Calculated properties

With r²SCAN, we obtain for substitutional Zr on the Nb site (ZrNb) in AlMn3Nb2 (P6_3/mmc, hexagonal) (on 1 of 12 sublattice sites) (remark: doubtful) a N(E) within ~0.4 eV of E_F of 0.869 states/eV per atom, a spin polarisation near the Fermi level of 2.03 %, a net μ_spin per cell of 23.9 Bohr magnetons and a maximum spin magnetic moment on a single atom of 3.238 Bohr magnetons.
Calculations on LaSeSrTe (R3m, rhombohedral) with GGA-PBEsol yield a N(E) within ~0.4 eV of E_F of 0.470 states/eV per atom.
With HSE, we obtain for K substituting for La (next to 2 S, 1 Sn and 3 Te) in La6Sn2Te3S (P-1) (1 in 18) a N(E) within ~0.4 eV of E_F of 0.285 states/eV per atom.
Calculations on Ga substituting for Cu in Ca2CuO3 (Immm) (1 in 5) with HSE yield a N(E) within ~0.4 eV of E_F of 0.112 states/eV per atom.